Simulation summary

crystal & space group & method & enthalpy of formation [eV per atom] \\
\hline
tetragonal AuPt$_4$Ti$_5$ & P4/mmm, #123 & DFT-r2SCAN & -0.87 \\
tetragonal Ru$_2$CoZr$_3$ & P4/mmm, #123 & DFT-r2SCAN & -0.58 \\
monoclinic MnSr$_2$Cl$_6$ & P2$_1$/c, #14 & r2SCAN+U+rVV10 & -2.45 \\
Y6Au2Se & P21/c & DFT-r2SCAN & -0.88 \\